1. niobium disilicide [P6222], Sb(Nb): RPBE on r2SCAN geometries (remark: not checked against measurements) heat of solution of antimony (references: bulk Sb and bulk Nb) 5.59 eV
2. La interstitial in a-Ni50Zr50, atom relaxed after insertion at the largest voids, unweighted mean over sites: PBEsol on r2SCAN geometries (remark: not checked against measurements; a learned potential made the glass) E_sol (ref. bulk La) 1.03 eV
3. MoC [P-6m2], Ni on Mo's site: DFT-r2SCAN (remark: not checked against measurements) heat of solution of nickel (references: bulk Ni and bulk Mo) 3.18 eV
4. Sc2O3 in the amorphous state, one He atom, lowest-energy site in one cell, centered 2.1 Å from the nearest atom of the pristine glass, shortest contact He–Sc 2.14 Å: rev-vdW-DF2 on r2SCAN+rVV10 geometries (remark: not checked against measurements; a learned potential made the glass) solution energy E_sol (gas-phase reference, negative = bound) 0.60 eV